Task: estimate the DFT-PBE result for orthorhombic Fe2 Pd1 Pt1 (110) (Pmmm, No. 47) (6.6 Å thin film).
Answer: density of states within about 0.2 eV of the Fermi level 0.873 states/eV per atom, spin polarisation near the Fermi level -68.35 % and largest spin moment on one atom 3.091 μB

Q: What does DFT-PBE give for hexagonal Al1 C2 Ga1 Ti4 (P6̄m2, No. 187)?
A: The lattice constant a is 3.073 Å and the lattice constant c is 13.60 Å.